DFT results

With SOGGA, we obtain for stannite Cu<sub>2</sub>HgSe<sub>4</sub>Sn [I-42m, no. 121] a theoretical band gap of 0.00 eV. In experiments on it, the band gap is 0.17 eV (stannite, 300 K, direct).

With WC, we obtain for the (001) surface of NdScGe [I4/mmm] (7.9 Å film) a theoretical band gap of 0.00 eV.

Calculations on Pt2CoPdNi12 [Fmm2] with DFT-PBEsol yield a theoretical band gap of 0.00 eV.

Calculations on a CoPd<sub>2</sub>(001) slab [C2/m, no. 12] (film 11.9 angstroms in thickness) with DFT-r2SCAN yield a theoretical band gap of 0.00 eV.

Calculations on the (110) surface of CaAuAgIn [F-43m] (7.3 Å film) with SG4 yield a theoretical band gap of 0.00 eV.

Calculations on La<sub>8</sub>SSb<sub>2</sub>SeTe<sub>4</sub> [C2/m, no. 12] with r2SCAN+SOC yield a theoretical band gap of 0.00 eV.

Calculations on Mg2SeTe [I-42d] with DFT-HSE06 yield a theoretical band gap of 3.22 eV.

With DFT-PBEsol, we obtain for a Rh<sub>2</sub>Y<sub>2</sub>Zn(100) slab [C2/c, no. 15] (film 19.1 angstroms in thickness) a theoretical band gap of 0.00 eV.

With DFT-HSE06, we obtain for a LaMgPd(10-10) slab [P-62m, no. 189] (film 19.8 angstroms in thickness) a theoretical band gap of 0.00 eV.

With WC, we obtain for an InPY<sub>2</sub>(11-20) slab [R-3m, no. 166] (film 3.9 angstroms in thickness) a theoretical band gap of 0.00 eV.

With optPBE-vdW, we obtain for an InRhSrZn(11-20) slab [R3m, no. 160] (film 4.4 angstroms in thickness) a theoretical band gap of 0.00 eV.

Calculations on AuIn<sub>6</sub>La<sub>6</sub>NiPt<sub>4</sub> [P-62m, no. 189] with WC yield a theoretical band gap of 0.00 eV.

With DFT-HSE06, we obtain for a film with its surfaces parallel to the (110) planes of AuBi (ca. 10 Å thick, outermost gold exchanged for copper) a theoretical band gap of 0.00 eV.

With DFT-HSE06, we obtain for a BiIn<sub>2</sub>P(110) slab [I-42d, no. 122] (film 8.9 angstroms in thickness) a theoretical band gap of 1.21 eV.

Calculations on a FHfS<sub>2</sub>Tl(010) slab [P2<sub>1</sub>/m, no. 11] (film 7.3 angstroms in thickness) with DFT-HSE06 yield a theoretical band gap of 3.22 eV.

With DFT-HSE06, we obtain for a film with its surfaces parallel to the (101) planes of HgTi (ca. 14 Å thick, outermost mercury exchanged for silver) a theoretical band gap of 0.00 eV.

Calculations on Ca<sub>3</sub>In<sub>4</sub>Mg [P4/mmm, no. 123] with r2SCAN+D3(BJ) yield a theoretical band gap of 0.00 eV.

Calculations on La<sub>2</sub>N<sub>2</sub>Pt [Fmmm, no. 69] with DFT-HSE06 (remark: doubtful) yield a theoretical band gap of 0.20 eV.

Calculations on the (10-11) surface of Au6Cu7 [R-3m] (4.2 Å film) with DFT-HSE06 yield a theoretical band gap of 0.00 eV.

Calculations on a MoN<sub>3</sub>Ta<sub>2</sub>(110) slab [Pmc2<sub>1</sub>, no. 26] (film 8.2 angstroms in thickness) with HISS yield a theoretical band gap of 0.00 eV.

With HSEsol, we obtain for an ultrathin sheet of Cl<sub>6</sub>Cu<sub>2</sub>Sn [R-3, no. 148] (2-layer-thick film) a theoretical band gap of 2.34 eV.

Calculations on Ba3ZnNi2O6 [C2] with DFT-PBEsol yield a theoretical band gap of 0.16 eV.

With mBEEF, we obtain for ZnSe [R3m] a theoretical band gap of 2.01 eV. In the lab, ZnSe (F-43m) shows a band gap of 2.7 eV (bulk).

Calculations on an Al<sub>5</sub>PSb<sub>4</sub>(100) slab [I-4, no. 82] (film 19.0 angstroms in thickness) with DFT-HSE06 yield a theoretical band gap of 0.70 eV.